Calculated properties

[DD-RSH-CAM] InAs, Re_In (remark: this method missed its lab check): lower end of the stable charge-state range = 0.00 e
[HSE06-D3(BJ)//r²SCAN+rVV10] methylated amorphous SiO₂ as a model for SiOCH, with 2.8 Si–CH₃ nm⁻² and 1.4 OH nm⁻², reaction C3H9Si* + H2 → C3H10Si + H* at a full inhibitor layer of (dimethylamino)trimethylsilane (bound by SiMe3(NMe2) + H* → SiC3H9* + C2H7N; 0.7 per nm²), slab cell with a surface area of 1.45 nm² (remark: r2SCAN+rVV10 missed its lab check on layers' densities and losses; one patch of a glass that a learned potential made; the slab may have a lower form): reaction barrier from the adsorbed state = 2.62 eV, E_TS relative to the separated reactants = 2.57 eV, reaction energy from the separated reactants to the adsorbed products = 0.82 eV, ΔE_r for non-interacting reactants going to non-interacting products = 1.38 eV, byproduct desorption energy, E_des = 0.56 eV
[rev-vdW-DF2] surface-bound CH₃CCHCCH₂ on silicon-terminated NiSi₂(111): minimum bond length from adsorbed-species carbon to surface silicon = 1.88 Å, minimum bond length from adsorbed-species carbon to surface nickel = 2.09 Å, longest C-C bond length in the adsorbate = 1.53 Å
[r²SCAN+rVV10] free-standing (010) slab of polar orthorhombic (Pca21) HfO₂ with 6 cation layers, c as the polar axis, lateral cell dimensions optimized, areas of the unrelaxed slab, no adsorbates (remark: not checked against measurements): layer-resolved ECoN averaged over both slab faces, cation layer 1 from the surface = 5.4, layer-resolved ECoN averaged over both slab faces, cation layer 2 from the surface = 6.8, layer-resolved ECoN averaged over both slab faces, cation layer 3 from the surface = 6.9
[PBEsol] wurtzite GaN with Sc on 41.7% of the cation sites, (0001) film at -1% biaxial strain, one quasi-random Ga28Sc20N48 cell, uniform polarization reversal through the layered hexagonal structure (remark: the same calculation in r2SCAN+rVV10 missed its lab check; real films switch at far lower fields): E_c,int from the path's maximum slope, forward direction = 23.4 MV/cm, intrinsic switching field from the maximum slope of the energy path, backward = 23.3 MV/cm
[HSE06 on r²SCAN geometries] amorphous In-Zn-O with In:Zn = 1:3, In atom (with a share of the trapped electrons; neighbours O at 2.11, 2.24, 2.26 and 2.44 Å; nearest metal Zn at 2.74 Å; 1.89 Å from the defect) at an O vacancy (charge 0; the missing O was bonded to 1 In and 3 Zn; nearest metals Zn at 1.7 Å, In at 1.9 Å, Zn at 2.1 Å, Zn at 2.4 Å and Zn at 3.2 Å) (remark: such values missed their lab check, which had only other elements; a learned potential made the glass; it may ionize in a larger cell): quadrupole coupling constant C_Q of ¹¹⁵In = -243 MHz, asymmetry parameter of the nuclear quadrupole interaction = 0.20
[PBEsol] isolated Ru adatom on Mo(100) (remark: the same calculation in r2SCAN+rVV10 missed its lab check on barriers; a lower route may have been missed; a lower site may have been missed): hopping barrier along the easiest diffusion direction = 1.324 eV, E_d (hopping, second easiest direction) = 1.354 eV, exchange-mechanism migration barrier of the adatom at the surface = 1.088 eV
[r²SCAN] stack of SiO2 on the polar faces of Al0.25Ga0.75N, Al₀.₂₅Ga₀.₇₅N/SiO₂ interface no. 2, Al₀.₂₅Ga₀.₇₅N (0001̄) N-face (remark: one small model of the interface; the same calculation in HSE06 missed its lab check): ΔE_v (Al₀.₂₅Ga₀.₇₅N VBM − a-SiO₂ VBM) = 0.57 eV, electron barrier height from the Al₀.₂₅Ga₀.₇₅N CBM to the amorphous SiO₂ CBM = 2.89 eV
[r²SCAN] amorphous-phase InGaZnO₄, Zn atom (bonded to 4 O; 3.92 Å from the defect) at an O vacancy (charge +2; the missing O was bonded to 1 In and 3 Zn; nearest metals Zn at 2.0 Å, Zn at 2.1 Å, In at 2.3 Å, Zn at 2.6 Å and In at 3.2 Å) (remark: such values missed their lab check; a learned potential made the glass): ⁶⁷Zn quadrupolar coupling constant C_Q = 29.1 MHz, asymmetry parameter of the nuclear quadrupole interaction = 0.43
[r²SCAN + T-matrix and Boltzmann transport] zincblende BAs, Oᵢ, uncharged defects, concentration 1×10^20 cm^-3 (remark: this method missed its lab check; rough, as an atom is too loosely held to be harmonic): 200 K lattice thermal conductivity = 283 W m⁻¹ K⁻¹, 400 K lattice thermal conductivity = 179 W m⁻¹ K⁻¹, 600 K lattice thermal conductivity = 140 W m⁻¹ K⁻¹
[r²SCAN+rVV10] bare AlN(112̄0), neutral Y atom on Al's site, lateral cell size 1.07 nm²: mean length of the Y atom's bonds to the host (in the top atomic layer) = 2.37 Å, mean length of the Y atom's bonds to the host (in the second atomic layer) = 2.34 Å, mean length of the Y atom's bonds to the host (in the third atomic layer) = 2.32 Å, mean length of the Y atom's bonds to the host (in the fourth atomic layer) = 2.32 Å, mean length of the Y atom's bonds to the host (in the fifth atomic layer) = 2.32 Å
[ωB97M-V without VV10//ωB97X-D3(BJ)] gaseous AcOMe, name: methyl acetate: μ_tot = 1.89 D, electronic contribution to the mean static polarizability = 6.84 Å^3